Calculated properties

Formula; Case; Functional; Remark; Result
bare TiN(100); "reaction Mo(CO)6 → Mo(CO)5* + CO* at a full inhibitor layer of 2,2,6,6-tetramethyl-3,5-heptanedione (enol) (bound by Hthd → C11H19O2* + ½ H2; 1.7 per nm²), 1.78 nm² cell, gas at 10 Pa"; transition-state theory on optB88-vdW//r2SCAN+rVV10; "not checked against measurements; an unconfirmed saddle; its electronic state is in doubt; with estimated vibrations"; "Arrhenius parameter Ea for the rate constant from the adsorbed state at 250 °C 0.77 eV; log10 of the rate constant from the adsorbed state in s⁻¹ at 250 °C 3.1; log10 of forward reaction events per site per second at 250 °C, disregarding the reverse reaction -4.0"
a-SiO2 slab with 4.1 surface OH per nm²; "reaction O-H* + Cu(dmap)2 → O-Cu(dmap)* + Hdmap (Cu(dmap)2 = bis(1-dimethylamino-2-propoxo)copper) at a full inhibitor layer of (dimethylamino)trimethylsilane (bound by SiMe3(NMe2) + H* → SiC3H9* + C2H7N; 2.8 per nm²), in-plane cell area 1.45 nm², pressure of the gas 10 Pa"; transition-state theory on HSE06-D3(BJ)//r2SCAN+rVV10; "not checked against measurements; crowded by its periodic images; one patch of a glass that a learned potential made; the slab has a lower form; with estimated vibrations"; "Arrhenius parameter Ea for the rate constant from the adsorbed state at 250 °C 2.00 eV; log10 of the rate constant from the adsorbed state in s⁻¹ at 250 °C -9.4"
clean W(110); "reaction MoCl5 → MoCl4* + Cl* at a full inhibitor layer of pinacolborane (bound by HBpin → BC6H12O2* + ½ H2; 2.7 per nm²), less one molecule per cell,, in-plane cell area 1.48 nm², pressure of the gas 10 Pa"; transition-state theory on optB88-vdW//r2SCAN+rVV10; "not checked against measurements; from a constrained structure, not a true saddle; with estimated vibrations"; "Arrhenius parameter Ea for the rate constant from the adsorbed state at 400 °C 0.66 eV; log10 of the rate constant from the adsorbed state in s⁻¹ at 400 °C 8.3; log10 of the probability of reaction per gas-surface collision at 400 °C 0.0"
clean Ru(0001); "reaction Ru(tmm)(CO)3 → Ru(tmm)(CO)2* + CO* (Ru(tmm)(CO)3 = tricarbonyl(trimethylenemethane)ruthenium) at a full inhibitor layer of 1-hexene (bound by BuCHCH2 → C6H11* + ½ H2; 4.4 per nm²), in-plane cell area 1.57 nm², pressure of the gas 10 Pa"; transition-state theory on r2SCAN+rVV10; "not checked against measurements; an unconfirmed saddle; the inhibitors move aside, over an unknown barrier; the top may be a constrained point on the way into the layer; with estimated vibrations"; "Arrhenius parameter Ea for the rate constant from the adsorbed state at 250 °C 0.45 eV; log10 of the rate constant from the adsorbed state in s⁻¹ at 250 °C 8.1; lg(k_rev/s⁻¹), T = 250 °C 10.5; log10 of forward reaction events per site per second at 250 °C, disregarding the reverse reaction -1.1"
a-HfO2 slab with 6.7 surface OH per nm²; "reaction O-H* + LaCp3 → O-La(C5H5)2* + CpH (LaCp3 = tris(cyclopentadienyl)lanthanum) at a full inhibitor layer of (dimethylamino)trimethylsilane (bound by SiMe3(NMe2) + H* → SiC3H9* + C2H7N; 2.5 per nm²), in-plane cell area 1.19 nm², pressure of the gas 10 Pa"; transition-state theory on ωB97M-V//r2SCAN+rVV10; "not checked against measurements; one patch of a glass that a learned potential made; with estimated vibrations"; "Arrhenius parameter Ea for the rate constant from the adsorbed state at 250 °C 2.06 eV; log10 of the rate constant from the adsorbed state in s⁻¹ at 250 °C -8.3; lg(k_rev/s⁻¹), T = 250 °C 6.3; log10 of the probability of reaction per gas-surface collision at 250 °C -14.4"
clean Cu(111); reaction Ru(PhEt)(Et-chd) → Ru(PhEt)* + Et-chd* (Ru(PhEt)(Et-chd) = (1-ethyl-1,4-cyclohexadiene)(ethylbenzene)ruthenium), in-plane cell area 1.48 nm², pressure of the gas 10 Pa; transition-state theory on optB88-vdW//r2SCAN+rVV10; "r2SCAN+rVV10 missed its lab check on sticking probabilities; a higher saddle may lie on the way; its electronic state is in doubt; the path was followed in a higher electronic state; the saddle covers only part of the step; the saddle may be that of another motion"; "Arrhenius parameter Ea for the rate constant from the adsorbed state at 250 °C 0.91 eV; log10 of the rate constant from the adsorbed state in s⁻¹ at 250 °C 5.8; lg(k_rev/s⁻¹), T = 250 °C -1.4; log10 of forward reaction events per site per second at 250 °C, disregarding the reverse reaction 2.4"